Calculated properties

## (110)-oriented CrMoAs₂ surface (Pmc2₁, No. 26), film 8.7 angstroms in thickness
PBEsol results
remark: doubtful
DOS near EF (about ±0.2 eV): 0.720 states/eV per atom
spin polarization near EF: -1.98 %
maximum site-projected spin moment: 1.752 Bohr magnetons